Simulation summary

Formula & Case & Theory & Remark & Energy of mixing from Sb2Te3 and Sb2S3 as such sheets [meV/atom] \\
\hline
Sb2TeS2 & sheet & PBEsol+D3(BJ) & doubtful: it includes the strain energy of another functional's geometry & 39.44 \\